Cu2GaBSe4 (I-4) by r²SCANh -> calculated bandgap energy 2.0 eV
ordered Cd$_{0.8}$Hg$_{0.2}$Se$_{0.2}$Te$_{0.8}$ (R3m, no. 160) by DFT-r2SCAN (remark: doubtful: two programs disagree under PBEsol) -> c-axis phonon thermal conductivity κ$_{ph}$ at T = 300 K 1.283 W/m·K
V$_3$Hg (Pm$\bar{3}$n, no. 223) by HISS (remark: doubtful) -> average volume per atom 17 Å³/atom
SrZn$_3$Ga (I4mm, no. 107) by DFT-HSE06 -> DOS within ~0.2 eV of E$_F$ 0.371 states/eV per atom
ZrGaAl$_2$ (I4/mmm, no. 139), pressure: 10 GPa by DFT-PBEsol -> average volume per atom 16 Å³/atom
SnRuGe (F-43m) by AM05 -> min. optical phonon freq. at Γ (imag. as negative) 134.6 cm⁻¹
Ge$_5$C (P2$_1$, no. 4), +1.5% uniaxial deformation along [010] by DFT-HSE06 -> calculated bandgap energy 0.0 eV
ordered AgGaS$_{0.5}$Se$_{1.5}$ (R3m, no. 160), constrained to the In$_2$Ga$_2$SSe$_3$ lattice by BEEF-vdW -> DOS within ~0.2 eV of E$_F$ 0.831 states/eV per atom
SrCaOTe (P6$_3$mc, no. 186) by DFT-PBEsol -> elastic-constant Debye temperature T$_D$ 232.9 K
ordered Ga$_{0.6}$Al$_{0.4}$As$_{0.2}$Sb$_{0.8}$ (R3m, no. 160), -2.4% uniaxial deformation along [0001], cell otherwise fixed by DFT-r2SCAN (remark: doubtful: the gap is so narrow that the bands may be crossed or inverted) -> calculated bandgap energy 0.1 eV
TaRu$_3$In$_2$ (P4/mmm, no. 123) by DFT-r2SCAN (remark: without LO-TO splitting) -> highest phonon wavenumber at q = 0 (without LO–TO splitting) 242 cm⁻¹
KScIn$_2$Br$_6$ (R3, no. 146) by PET-OMat-S (machine-learned potential) -> ΔE$_f$ -1.5 eV/atom